DFT results

r2SCAN meta-GGA run on As substituting for Si on the film side of the a-Ti0.33(Si,Ge)0.67/Si0.5Ge0.5 contact (site 7, coordinated to 4 Ti, 2 Ge and 2 Si, sample 4) finished: extra volume due to the impurity atom = 2.83 Å3, residual energy after dopant removal = 0.00072 eV, absolute residual volume change after dopant removal = 0.16 Å3
r2SCAN meta-GGA run on Al substituting for Si in atomic layer 1 of the interface between amorphous Ti0.62Si0.38 and Si (site 2, coordinated by 3 Ti and 4 Si, sample 2) finished: extra volume due to the impurity atom = 2.98 Å3, residual energy after dopant removal = 0.00070 eV, absolute residual volume change after dopant removal = 0.19 Å3
r2SCAN meta-GGA run on B_Si impurity at film site 1 in wide sample 4 of the Si/a-Ti0.50Si0.50 interface (local coordination 2 Ti + 4 Si) finished: extra volume due to the impurity atom = -8.62 Å3, residual energy after dopant removal = 0.0011 eV, absolute residual volume change after dopant removal = 0.094 Å3
r2SCAN meta-GGA run on Ga for Si in plane 5 (site 1, with 4 Si as neighbours) at a contact of amorphous Ti0.50Si0.50 on Si, sample 1 finished: extra volume due to the impurity atom = 0.238 Å3, residual energy after dopant removal = 0.00033 eV, absolute residual volume change after dopant removal = 0.044 Å3
r2SCAN meta-GGA run on S for Ge in plane 3 (site 6, with 1 Ge and 3 Si as neighbours) at a contact of amorphous Ti0.50(Si,Ge)0.50 on Si0.5Ge0.5, wide sample 7 finished: extra volume due to the impurity atom = -0.464 Å3, residual energy after dopant removal = 0.00063 eV, absolute residual volume change after dopant removal = 0.29 Å3
r2SCAN meta-GGA run on B substituting for Si on the film side of the a-Ti0.50(Si,Ge)0.50/Si0.5Ge0.5 contact (site 2, coordinated to 2 Ti, 3 Ge and 2 Si, sample 1) finished: extra volume due to the impurity atom = -7.37 Å3, residual energy after dopant removal = 0.00080 eV, absolute residual volume change after dopant removal = 0.31 Å3
r2SCAN meta-GGA run on In_Si at the a-Ti0.50Si0.50/Si contact (plane 2, site 1, 4 Si neighbours, sample 17) finished: extra volume due to the impurity atom = 6.56 Å3, residual energy after dopant removal = 0.00023 eV, absolute residual volume change after dopant removal = 0.093 Å3
r2SCAN meta-GGA run on Se_Si on the film side of the a-Ti0.50(Si,Ge)0.50/Si0.5Ge0.5 interface (sample 14, site 4, coordination: 4 Ti + 2 Ge) finished: extra volume due to the impurity atom = 5.37 Å3, residual energy after dopant removal = 0.00085 eV, absolute residual volume change after dopant removal = 0.013 Å3